1. amorphous In-Ga-Zn oxide (In:Ga:Zn = 2:3:1), Ga atom (bonded to 4 O; 3.51 Å from the defect) at an O vacancy (charge +2; the missing O was bonded to 2 In and 2 Ga; nearest metals Ga at 2.2 Å, In at 2.4 Å, In at 2.5 Å, Ga at 3.0 Å and Ga at 3.3 Å): r²SCAN (remark: not checked against measurements; a learned potential made the glass; without the cell's charged background, about 0.2 eV higher per unit of positive charge; with the core hole its sign may differ) Ga 1s XPS binding energy shift (initial-state approximation) referenced to the mean of all Ga sites in the defect-free film -0.03 eV, initial-state chemical shift of the Ga 1s XPS binding energy from the same atom's defect-free value -0.02 eV
2. WSi₂(110) surface Si vacancy (C11b, Si/W-terminated), ideal cut: GGA-PBEsol (remark: the same calculation in r2SCAN missed its lab check on pure metals' adatoms; this ideal face wouldn't be stable in equilibrium) migration energy along [-110] 0.69 eV, migration energy E_m for motion across [-110] 0.69 eV
3. diffusion of the interstitial B in bulk θ-CuAl2: RPBE (remark: the same calculation in r2SCAN missed its lab check) migration energy (E_m) 0.25 eV
4. bare WC(0001), ending in W, ordered monolayer of the carboxylic acid C9H18O2 (R-COOH → RCOO* + ½ H2, R = octyl), 3.9 molecules per nm², 2 per cell: optB88-vdW on rev-vdW-DF2 geometries (remark: not checked against measurements; noisy by about 0.05 eV) Φ_bare 5.10 eV
5. hydroxylated m-HfO₂(-111) (2.3 terminal OH and 2.3 μ-OH per nm²), band of the skeletal bend at Mo bonded to four F and three O (mixed with the Mo-F stretch of F bonded to Hf and Mo; skeletal bend at Hf bonded to two F and six O; one mode per cell) at the reacting site after the step O-MoF5* + H2O → O-MoF4(OH)* + HF (earlier: MoF6 binds at O-H and loses F as HF), 1.3 nm² cell: GGA-PBEsol (remark: not checked against measurements; other bonds also changed, which the equation doesn't show; the product may have lower forms; less sure, as it couples to atoms that were held) IR intensity per cell with the field normal to the surface 0.4 km/mol
6. α-cristobalite SiO2(101) with 4.9 single silanols per nm², band of the bend of CH bonded to two C and Ir (the 4th highest in wavenumber of 5 such; 2 modes per cell) at the reacting site after the step O-H* + Ir(MeCp)(chd) → O-Ir(chd)* + MeCpH (chd = 1,3-cyclohexadiene), 1.6 nm² cell: r2SCAN+rVV10 (remark: such values missed their lab check in r2SCAN+rVV10; the product may have lower forms) ω_harm (lowest mode of the band) 895 1/cm, position of the band's highest-lying mode in the harmonic approximation 925 1/cm
7. interstitial H in amorphous In-Sn-Zn oxide (In:Sn:Zn = 4:1:1), 150-atom sample no. 4: HSE (remark: a learned potential made the glass; not checked against measurements; the RPA puts such levels lower in energy; the trap may ionise in a larger cell) energy separation E_C − E_T for the +1/-1 transition between the lowest-energy sites of the two charge states -0.98 eV
8. non-crystalline HfOF₂, reaction Hf* + 4 F* + Hacac(g) → Hf vacancy + HfF3(acac)(g) + HF(g) at a top Hf atom (originally bonded to 6 F), 1.39 nm² cell: rev-vdW-DF2//r2SCAN+rVV10 (remark: r2SCAN+rVV10 missed its lab check on which materials etch; one site of one small amorphous model) overall reaction energy per atom removed 2.08 eV
9. the reaction Si3H8* + F* → SiH3SiH2SiH2* + HF* on Si-terminated IrSi(011) (axes b < a < c) precovered with 5.1 F per nm², 1.57 nm² cell: RPBE//rev-vdW-DF2 (remark: the barrier may be too high, as the path starts above the reactants' lowest state; the layer rearranges into a higher form than its reference, and a lower one may exist; only an estimate, as no saddle converged; further bonds break past the saddle) E_a,rev (from separately adsorbed products) 2.52 eV
10. transition state of the gas-phase protolysis Ni(CH2CHCH2)Cp + (CH3)2NNH2 → Ni(CH3N(CH3)NH)Cp + CH3CHCH2, singlet path: ωB97X-D3(BJ) breaking Ni–C bond length 2.04 Å, Mayer bond order of the breaking Ni–C bond 0.98, breaking H–N bond length 1.38 Å, Mayer bond order of the breaking H–N bond 0.34, r(Ni–N) for the bond being formed 1.88 Å, MBO(Ni···N) for the bond being formed 0.73
11. gallium monophosphide, P on the Ga site (P_Ga), charge +1, spin 1/2, about C3v symmetry, nucleus: Ga with 4 P at 2.36 to 2.37 Å, 9.86 Å from the atom with the most spin, mean of 3 alike: r2SCAN on HSE06 geometries (remark: the isotropic part lacks core polarization; in a test radical the isotropic part was over 25% off the all-electron value) ⁶⁹Ga isotropic hyperfine coupling 18.6 MHz, anisotropic part (A∥ − a_iso)/2 of the ⁶⁹Ga hyperfine interaction 0.83 MHz
12. second intermediate in the aqueous cleavage of the Si-O bond of Si(OH)3-OH by H3PO4, 6 further explicit waters, etchant at 1 mol/L, associative path; at this point: adduct: B3LYP-D4/C-PCM distance between the central Si and the leaving O 1.908 Å
13. RuAl(110) with 6.0 Cl per nm² on its terrace, etch step *RuCl + *Cl → RuCl2(g) (the Ru is an adatom, and takes Cl from the terrace), 1.00 nm² cell: rev-vdW-DF2//r2SCAN+rVV10 (remark: not checked against measurements; its electronic state is in doubt; r2SCAN+rVV10's magnetism here may be an artefact) barrier height 0.71 eV, transition-state energy relative to the adsorbed products 0.59 eV
14. c-boron nitride, Mn substitutional on B (Mn_B), net spin 1 μB at charge +1 and 2 μB at charge 0, in a metastable form at charge 0: HSE (remark: a lower electronic state was found; such values missed their lab check) Franck–Condon relaxation energy in charge state +1 after a vertical transition from charge state 0 0.68 eV, Huang–Rhys S of the final charge state +1 after a vertical transition at the geometry of charge state 0 11, ħΩ (charge +1, +1/0 configuration coordinate) 53 meV, Franck–Condon relaxation energy in charge state 0 after a vertical transition from charge state +1 0.63 eV, Huang–Rhys S of the final charge state 0 after a vertical transition at the geometry of charge state +1 10, ħΩ (charge 0, +1/0 configuration coordinate) 52 meV
15. unsupported (001) thin film of β-phase (C2/m) Ga₂O₃ with a thickness of 6 cation layers, indexed on a 12.2 × 3.0 × 5.8 Å cell, 2×1 cell, with 1 × (O replaced by 2 Cl) on each face per 37 Å² cell: r2SCAN+rVV10 (remark: not checked against measurements) tensile surface stress along the 6.08 Å in-plane lattice vector (compression negative) 0.35 N/m, surface stress component perpendicular to the 6.08 Å axis (positive in tension) 1.18 N/m, magnitude of the shear component of the surface stress along the 6.08 Å axis 1.47 N/m
16. indium gallium zinc oxide [P2/m], complex formed by Zn on the Ga site and a N substitutional on O (Zn_Ga–N_O), with its cations ordered, on the O site with 2 Ga + 2 Zn neighbours at a mean 1.99 Å, net spin 2 μB at charge +2 and 1 μB at charge +1, in a metastable form at charge +1: HSE (remark: one charge is never the lowest (negative U); such energies were too low in their lab check) vertical photoionisation energy for electron release from charge state +1 2.46 eV, vertical transition energy for radiative hole capture, initial charge state +1 0.56 eV
17. amorphous Al2O3 with 7.2 F per nm², ligand transfer F* + B(CH3)3 → CH3* + BF(CH3)2, which hands CH3 to a top Al atom (originally bonded to 2 O and 2 F), 1.11 nm² cell: r2SCAN+rVV10 (remark: one patch of a glass that a learned potential made; the surface is metastable, as it has a lower form) bond length of the newly formed C–Al bond in the product state 1.92 Å
18. splitting of surface-bound NH₃ into surface-bound NH₂ and H on the Al/Co-terminated (110) face of CoAl already carrying 3.3 adsorbed iodine atoms per square nanometer, 0.91 nm² cell: RPBE//rev-vdW-DF2 (remark: any barrier to entering the layer is left out) E_a,app (from the gas-phase reactant) 0.50 eV
19. ligand-exchange pathway from Ta(CH₃O)₅ + Si₂H₆ to TaH(CH₃O)₄ + CH₃OSiH₂SiH₃ in the gas phase: ωB97X-D3(BJ) entropy change of the reaction at 298 K and 1 bar 19.3 J/(mol K), ΔZPE of reaction 1.5 kJ/mol
20. non-crystalline Zn₂SiO₄, reaction Si-O + HCl → Si-Cl + H-O of one molecule with one Si-O bond, at one 1.63 Å bond picked as typical, with the attacked Si bonded to 4 O, and the leaving O to 1 Si and 2 Zn at angles of 122° and 129° to the bond: r2SCAN+rVV10 (remark: a learned potential made the glass; other bonds change too; the molecule falls apart with no barrier) zero-point energy correction to the reaction energy (relative to the free gas and the empty glass) 0.17 eV
21. Ge(110), with one H on each top Ge atom, etch step (*Ge)(*GeH)2Ge• + CF4(g) → (*Ge)(*GeH)2GeF + CF3(g) (the dangling bond taking F from CF4), 1.36 nm² cell: transition-state theory on rev-vdW-DF2//r2SCAN+rVV10 (remark: r2SCAN+rVV10 missed its lab check on barriers; semilocal DFT tends to lower or remove radicals' barriers) decadic logarithm of the barrier-crossing frequency per vacant site in s⁻¹ from the gas at 1 Torr and 25 °C -15.8, decadic logarithm of the barrier-crossing frequency per vacant site in s⁻¹ from the gas at 1 Torr and 250 °C -7.5, decadic logarithm of the barrier-crossing frequency per vacant site in s⁻¹ from the gas at 1 Torr and 600 °C -2.8, log10 of the rate constant in s⁻¹ for passage from the adsorbed state through the TS at 25 °C -7.5
22. substitutional H_O in the a-Al₂O₃-based stack between TiN(001) electrodes, O excess 5.2 nm⁻², 8.8 Å from the electrode's outer plane at interface 1, in the amorphous Al2O3, at a site bonded to 3 Al, 8.6×10¹³ per cm²: HSE (remark: one site in one model; includes another atom's leaving its site; includes a wider rearrangement of the stack; a lone defect's would differ; not checked against measurements) formation energy at the metal gate Fermi level, chemical potentials from H₂ and O₂ molecules 3.84 eV
23. amorphous In-Ga oxide (In:Ga = 1:2), O atom (bonded to 1 In and 2 Ga; 3.04 Å from the defect) at an O vacancy holding one H (charge +1; as H on metal; the missing O was bonded to 2 In and 1 Ga; nearest metals Ga at 1.9 Å, In at 2.7 Å, Ga at 3.0 Å, Ga at 3.2 Å and In at 3.2 Å): LAK on r2SCAN geometries (remark: such values missed their lab check; a learned potential made the glass) ¹⁷O quadrupolar coupling constant C_Q 5.37 MHz
24. cyclo[CH(CH2CH3)CH2CH2CH2CH2] adsorbed on Rh(100): rev-vdW-DF2 zero-point energy change on adsorption (ΔZPE) -0.11 eV, net atoms-in-molecules (AIM) charge of the adsorbate 0.03 e, ΔΦ (after minus before adsorption) at one adsorbate per 1.16 nm² -0.74 eV, highest unscaled harmonic adsorbate frequency ω_max 3016 1/cm
25. gaseous MoO2(NEt2), name: (diethylamido)dioxomolybdenum: G0W0@ωB97X-D3(BJ)//ωB97X-D3(BJ) (remark: not checked against measurements) E_B of occupied level 1 (numbered from the HOMO, degenerate levels grouped) 8.4 eV, E_B of occupied level 2 (numbered from the HOMO, degenerate levels grouped) 9.7 eV, E_B of occupied level 3 (numbered from the HOMO, degenerate levels grouped) 10.6 eV, E_B of occupied level 4 (numbered from the HOMO, degenerate levels grouped) 11.0 eV, E_B of occupied level 5 (numbered from the HOMO, degenerate levels grouped) 11.9 eV, E_B of occupied level 6 (numbered from the HOMO, degenerate levels grouped) 12.7 eV
26. hydrolysis of the Si-P bond of Si(OH)₃-PH₂ (a cluster model of phosphorus-doped silicon) in aqueous solution, 3 further explicit waters, in pure water, associative path: ωB97M-V/SMD//B3LYP-D4 (remark: this method missed its lab check) ΔE_el(separated reactants → reactant complex) -41.4 kJ/mol, electronic energy of the first transition state (Si-O bond formation) relative to the separated reactants -0.8 kJ/mol, relative electronic energy of the first intermediate (adduct, separated reactants = 0) 0.1 kJ/mol, electronic energy of the second transition state (Si–P bond breaking with hydrogen transfer) with respect to the isolated reactants 27.5 kJ/mol, electronic energy of IM2 (bond cleaved, new group attached to the centre) with respect to the isolated reactants 16.3 kJ/mol, electronic energy of the hydrogen-transfer transition state (TS3) referenced to the infinitely separated reactants 21.3 kJ/mol
27. a-In–Ga–Zn–O with cation ratio In:Ga:Zn = 3:1:1, O atom (bonded to 3 In and 1 Zn; 3.61 Å from the defect) at an O vacancy (charge +2; the missing O was bonded to 2 In, 1 Ga and 1 Zn; nearest metals Zn at 2.3 Å, In at 2.5 Å, In at 2.7 Å, Ga at 2.9 Å and In at 3.1 Å): LAK on r2SCAN geometries (remark: such values missed their lab check; a learned potential made the glass) ¹⁷O quadrupolar coupling constant C_Q 2.09 MHz
28. H₂ on Si-terminated PtSi(011) (cell axes b < a < c) pre-covered with 11.4 F/nm², 1.58 nm² cell: rev-vdW-DF2 (remark: the surface itself rearranges; the layer rearranges into a lower form than its reference; an adsorbed state may be short-lived; the search may have missed a lower arrangement of the layer; may include a further rebuilding of the surface; the layer is metastable) net atoms-in-molecules (AIM) charge of the adsorbate 0.01 e, change in surface work function after adsorption 0.00 eV, highest unscaled harmonic adsorbate frequency ω_max 4291 1/cm
29. Hf₀.₅Zr₀.₅O₂/SiO₂/Si(001), Si atom (bonded to 1 O at 1.70 Å and 2 Si at 2.42 to 2.43 Å; 0.0 Å from the defect's centre; 0.1 Å into the Si from the Si/SiO2 interface at the channel's lower face) at a Si dangling bond (backed by two Si and one O) (charge -1; 0.1 Å into the Si from the Si/SiO2 interface at the channel's lower face) in a stack: HSE (remark: one small model of the interface) IAO atomic charge of silicon in the electronic ground state 0.20 e
30. Zn-doped 3C-SiC (F-43m, 7.6×10²⁰ cm⁻³, 1.56% of C sites substituted), periodic array of neutral dopants, at the undoped r2SCAN lattice, no spin-orbit coupling: TASK on r2SCAN geometries (remark: not checked against measurements) mean energy of the minority-spin Zn p level in the conduction band (above the valence band edge) 2.18 eV, bottom of the minority-spin Zn p level in the conduction band (above the valence band edge) 2.08 eV, top of the minority-spin Zn p level in the conduction band (above the valence band edge) 2.34 eV, filling of the minority-spin Zn p level in the conduction band 1.0 %, share on Zn of the minority-spin Zn p level in the conduction band 29 %
31. an antiparallel bilayer of MgCl2 sliding from AbC AcB to AbC BaC stacking, sites lettered from the bottom, anions in capitals: r2SCAN+rVV10 (remark: not checked against measurements) FK-model line energy of a shear stacking boundary 0.424 eV/nm, energy per unit length of a tensile strain soliton (FK model) 0.685 eV/nm, Frenkel–Kontorova width of a tensile-type domain wall 5.97 nm
32. substitutional N on an O site near the amorphous Al₂O₃/amorphous InGaZnO₄ interface, 6.6 Å into the amorphous InGaZnO4 from interface 2, at a site bonded to 2 Ga + 1 In + 1 Zn: HSE (remark: one site in one model; includes a wider rearrangement of the stack; not converged with the cell's size; an unsure charge correction; its depth differs with its charge; this method missed its lab check) effective Hubbard correlation energy U of the defect at charge +3 -0.47 eV, effective Hubbard correlation energy U of the defect at charge +2 -0.34 eV, effective Hubbard correlation energy U of the defect at charge +1 -0.06 eV